Simulation summary

When YHI2 in P6_3/mmc is calculated with r2SCAN+D3(BJ), the formation energy is -1.61 eV/atom.

When Si3GeSn2 in P3m1 is calculated with PET-OMat-S (machine-learned potential), the volume is 25.7 Å³/atom.

When Ba3Mn2FeO9 in P3m1 is calculated with MACE-MPA-0 (machine-learned potential) (remark: doubtful), the lowest optical phonon at the zone centre (negative if imaginary) is 66.57 cm⁻¹.

We ran DFT-PBEsol on BeCd3Se2Te2 in Pmm2 (constrained to the BeHg3Se2Te2 lattice) and found that its calculated band gap is 0.61 eV.

When BaGaCuS3 in Cmcm is calculated with PET-MAD-S 1.6 (machine-learned potential), the formation energy is -1.17 eV/atom.

We ran PBEsol+D3 on MgCdCu3Ga in P6_3mc (remark: doubtful: it includes the strain energy of another functional's geometry) and found that its formation energy is -0.18 eV/atom.

We ran PET-OMat-S (machine-learned potential) on Zr3Fe2Au in P4/mmm and found that its elastic constant C44 is 33.26 GPa, its Poisson's ratio (Hill average) is 0.370, its longitudinal speed of sound in a polycrystal is 4.422 km/s, its transverse speed of sound in a polycrystal is 2.009 km/s and its elastic Debye temperature is 260.3 K.

When Sn5Se7 in P-3m1 is calculated with mBEEF, the density of states within about 0.4 eV of the Fermi level is 0.416 states/eV per atom.

We ran DFT (r2SCAN) on Zr3PdSi3 in C2/m (+3% (001) biaxial strain) and found that its lattice constant a is 10.48 Å, its lattice constant b is 4.022 Å, its lattice constant c is 12.78 Å, its density is 6.139 g/cm³, its mean distance to the nearest neighbour is 2.570 Å and its shortest distance from Pd to its first shell of neighbours is 2.435 Å.

When Cs2AgCoCl6 in P-3m1 is calculated with hybrid DFT (HSE06), the calculated smallest direct gap is 2.440 eV.

When AlN in F-43m is calculated with DFT-PBEsol, the electron effective mass is 0.37 m_e.

We ran DFT (r2SCAN) on In4NAsBi2 in P3m1 and found that its formation energy is 0.13 eV/atom.